compound, case, theory, remark, reaction energy (from the separated reactants to the adsorbed products) [eV], reaction energy (from the separated reactants to the separated products) [eV], desorption energy of the gaseous product [eV]
aminated m-HfO2(001) (3.8 μ-NH2 and 3.8 μ-OH per nm²), "reaction O-H* + MoF6 → O-MoF5* + HF, 1.06 nm² of surface per supercell", r²SCAN+rVV10, not checked against measurements; the slab has a lower form, -0.96, -0.18, 0.78